First-principles data

We ran DFT-r2SCAN on the chlorine-lanthanum pair (Cl_O–La_Zr) in monoclinic ZrO2 (+2 charge state, on the oxygen site with 3 zirconium neighbors between 2.05 and 2.16 Å) (remark: such values missed their lab check) and found that its O 1s E_B(defective) − E_B(pristine) in the initial-state picture for an atom 2.0 Å from the defect centre is 2.20 eV, its initial-state ΔE_B(O 1s), defective minus perfect crystal, for a single atom 2.5 Å from the defect centre (lower signed value of 2 site types there) is 0.16 eV, its initial-state ΔE_B(O 1s) w.r.t. perfect crystal (one atom at r = 2.5 Å from defect center, higher-valued of 2 site types at this r) is 0.37 eV, its O 1s E_B(defective) − E_B(pristine) in the initial-state picture for an atom 2.7 Å from the defect centre is 0.12 eV, its initial-state ΔE_B(O 1s), defective minus perfect crystal, for a single atom 3.1 Å from the defect centre (lower signed value of 2 site types there) is 0.37 eV and its initial-state ΔE_B(O 1s) w.r.t. perfect crystal (one atom at r = 3.1 Å from defect center, higher-valued of 2 site types at this r) is 1.25 eV. We ran DFT-r2SCAN on diffusion of Ir along the fcc Rh Σ5 (310)[001] symmetric tilt GB (remark: this method missed its lab check; may depend on the cell's width) and found that its activation energy for diffusion along [1-30] (including any defect formation energy) is 1.64 eV, its minimum activation energy over directions, referenced to bulk diffusion is -2.53 eV and its minimum Q_gb plus segregation energy, relative to lattice diffusion is -2.57 eV. We ran harmonic transition-state theory on RPBE//rev-vdW-DF2 on the reaction HfBr4* → HfBr3* + Br* on Hf/N-terminated HfN(100) and found that its log10 of the rate constant of the forward reaction in s⁻¹ at 200 °C is 3.2, its log10 of the rate constant of the forward reaction in s⁻¹ at 300 °C is 4.9, its log10 of the rate constant of the forward reaction in s⁻¹ at 400 °C is 6.1, its log10 of the backward rate constant in site⁻¹ s⁻¹ at 300 °C and unit coverages is 7.3 and its base-10 logarithm of the reactive sticking coefficient at 300 °C is 0.0. When the first transition state in the aqueous cleavage of the Ge-Ge bond of Ge(GeH3)(OH)2-GeH3 (a cluster model of germanium) by OH⁻ (1 further explicit water, etchant at 1 mol/L, associative path; at this point: Ge-O forms and H transfer) is calculated with ωB97M-V/SMD//B3LYP-D4, the Wiberg bond index of the Ge–Ge bond to the leaving group is 0.92, the charge of the central Ge in Knizia's intrinsic atomic orbital scheme is 0.94 e, the IAO charge on the leaving Ge is 0.23 e and the forming-bond Ge–O Wiberg index is 0.09. When the reaction MoHCp2* → MoCp2* + H* on Si-terminated hexagonal MoSi2(10-11) is calculated with RPBE//rev-vdW-DF2 (remark: the surface itself rearranges), the E_a from the adsorbed reactant is 0.33 eV. When the reaction O-Sn(tBu)(NMe2)2* + NH3 → O-Sn(tBu)(NH2)(NMe2)* + HNMe2 (co-reactant's ligand exchange; following O-H* + Sn(tBu)(NMe2)3 → O-Sn(tBu)(NMe2)2* + HNMe2; the grafted Sn is bonded to one O of the surface) on α-cristobalite SiO2(101) surface with 4.9 single silanol groups/nm² (cell area 1.63 nm²) is calculated with r²SCAN+rVV10, the lower bound on the imaginary frequency of the transition state is 425 cm⁻¹. When the sublimation Ga2(C5H12N3)2(NMe2)4(s) → Ga2(C5H12N3)2(NMe2)4(g) (C5H12N3 has SMILES CN(C)C(=[N-])N(C)C) (molecular crystal, SG P-1, 2 f.u./primitive cell, hypothetical packing from the Al analog, disordered structure modeled as ordered) is calculated with r²SCAN+rVV10//rev-vdW-DF2 (remark: the same calculation in rev-vdW-DF2 missed its lab check on differences between like compounds), the E_sub (no ZPE or thermal corrections) is 163.5 kJ mol⁻¹ and the approximate solid-to-gas enthalpy change at 298 K (static energy change − 2RT) is 158.5 kJ mol⁻¹. We ran DFT (LDA) on the antipolar Pbca polymorph of Hf0.5Zr0.5O2 containing 3.12% lanthanum in its cation sublattice and 1.56% hydrogen in its anion sublattice (no applied stress, one SQS realization with cell contents Zr16Hf15LaO63H) (remark: not checked against measurements) and found that its energy relative to the polar orthorhombic Pca2_1 phase is -12.0 meV per formula unit. We ran r²SCAN+rVV10 + transition-state theory with a kT/h prefactor on a regular silicon–oxygen bond near the interface of monoclinic HfO2(001) on amorphous SiO2 (0.6 Å into the amorphous SiO2 from interface 1, total charge 0, reaction: Si-O + HCl → Si-Cl + H-O) (remark: one path at one site in one model; the bonds that change differ from those named; an end point may not be fully relaxed; not checked against measurements) and found that its log₁₀ of the forward reaction rate (s⁻¹) including zero-point energy at 125 °C is -11.7, its log₁₀ of the forward reaction rate (s⁻¹) including zero-point energy at 400 °C is -1.4, its log10(k_rev/s⁻¹) with zero-point energy correction at 125 °C is 6.1 and its log10(k_rev/s⁻¹) with zero-point energy correction at 400 °C is 9.1. We ran DFT-r2SCAN on carbon substituting for aluminum (C_Al) in w-AlN (spin state with total moment 1 μB for defect charge +2 and 0 μB for defect charge +1) (remark: one charge would lose its carrier to a band; such energies were too low in their lab check) and found that its E_em for electron capture at q = +2 (vertical, if radiative) is 3.76 eV and its vertical absorption energy for exciting a valence band electron to the defect at charge +2 is 1.14 eV. We ran r²SCAN-D4//ωB97X-D3(BJ) on the prereaction complex for gas-phase formation of Ru(HCOO)Cl3 and HCl from RuCl4 and HCOOH by protonolysis (calculated as a singlet) (remark: not checked against measurements; a ground state's spin is unsure) and found that its enthalpy relative to the separated reactants at 298 K is -55.1 kJ mol⁻¹. When an O atom (bonded to 2 In and 1 Zn; to 3 In without the defect; 1.69 Å from the defect) at interstitial H (charge -1; as a hydroxyl; nearest metals Zn at 2.2 Å, In at 2.3 Å, In at 2.6 Å, In at 2.8 Å and In at 3.4 Å) in amorphous indium zinc oxide with an atomic In:Zn ratio of 5:1 is calculated with DFT-r2SCAN (remark: not checked against measurements; a learned potential made the glass; it may ionize in a larger cell; metals trap two of the electrons, and in HSE06 such forms are almost never as stable as charge +1; without the cell's charged background, about 0.2 eV higher per unit of positive charge; with the core hole its sign may differ), the initial-state contribution to the O 1s binding energy shift from the average over O atoms in the defect-free film is -0.36 eV and the initial-state contribution to the O 1s binding energy shift, referenced to the same atom with no defect present is -0.59 eV.